Calculated properties

BiCaSbO4 in C2/m, superlattice with 2/2 periodicity; DFT-PBEsol; average electron effective mass: 0.62 m0
Ba2AgIrS4 in Amm2, 2 + 2 superlattice; TM (remark: doubtful: it includes the strain energy of another functional's geometry); enthalpy of formation: -1.13 eV/atom
MoCr5AlGa in Pmm2, 1 + 1 superlattice; DFT-PBEsol; volume per atom: 12.3 Å³/atom
scheelite-type zirconium germanate; LAK; 50th-percentile optical transition energy: 9.094 eV
RuFeV2 in Pmma, superlattice with 2/2 periodicity; DFT-PBEsol; volume per atom: 12.3 Å³/atom
VTaSi4 in P4/mmm, superlattice with 1/1 periodicity; BLYP; density of states N(E) averaged over approximately EF ± 0.4 eV: 0.360 states/eV per atom
Co2TiAsP in P3m1, superlattice with 1/1 periodicity; AM05 (remark: doubtful: the average over energy may be far from the value at the Fermi level itself, and can even change the other way); density of states N(E) averaged over approximately EF ± 0.4 eV: 0.813 states/eV per atom
ZnAlY6Mg4 in P2/m, superlattice with 1/1 periodicity; DFT-HSE06; calculated bandgap energy: 0.00 eV
LaCmBr3Cl3 in P-6, superlattice with 1/1 periodicity; HSE06+BSE (remark: doubtful); electron–hole binding energy of the lowest direct excitonic state: 0.965 eV; lowest optically allowed excitonic transition energy: 4.254 eV; index of refraction at 589 nm (excitons included): 2.059
InN (indium nitride) in P4_2/mnm; evGW@r2SCAN; calculated bandgap energy: 0.22 eV [expt.: InN (P63mc): band gap 0.7 eV (300 K, direct)]
W4BC in P2/c, superlattice with 1/1 periodicity; DFT-PBEsol; density of states N(E) averaged over approximately EF ± 0.4 eV: 0.435 states/eV per atom
YMg5 in Cmmm; DFT-r2SCAN; unit-cell parameter a: 4.546 Å; b-axis length: 13.40 Å; c: 4.794 Å; density ρ: 2.394 g/cm³; average nearest-neighbor distance: 3.141 Å; average distance from Mg to its 12 nearest neighbors: 3.250 Å